DFT results

At the r2SCAN with HSE06 band edges level, the $\mathrm{Cr_{La}}$ defect in La$_{2}$SrO$_{4}$ in Fd$\bar{3}$m shows a number of unpaired electrons per defect of charge +3 of 0.00, a number of unpaired electrons per defect of charge +2 of 1, a number of unpaired electrons per defect of charge +1 of 2, a number of unpaired electrons per defect of charge 0 of 3, a number of unpaired electrons per defect of charge -1 of 4 and a number of unpaired electrons per defect of charge -3 of 4.